At the r2SCAN+rVV10 level, monoclinic (P21/c) HfO2 with Ba on 3.12% of the cation sites and compensating vacancies on 1.56% of the O sites (clamped to the polar phase's (001) plane at -3% biaxial strain, in its own lowest orientation, one quasi-random Hf31BaO63 cell) shows an effective coordination number around Ba of 5.9, an average bond length l_av of Ba of 2.529 Å, an effective coordination number around Hf of 6.5, an average bond length l_av of Hf of 2.098 Å, an effective coordination number around O of 3.3 and an average bond length l_av of O of 2.098 Å.

According to r2SCAN+rVV10, a coherent, periodic (001) multilayer of perovskite-phase SrTiO3 and BaTiO3 (3 and 1 cation planes in turn, stress-free, space group Cm) (remark: not checked against measurements; its symmetry isn't settled) has an effective number of nearest neighbors around Ba of 11.9, a maximum barium offset with respect to its site in the ideal structure of 0.06 Å, a mean distance between titanium and its coordinating neighbours of 1.951 Å, a minimum bond length around Ti of 1.873 Å, an effective number of nearest neighbors around Ti of 5.8 and a maximum titanium offset with respect to its site in the ideal structure of 0.15 Å.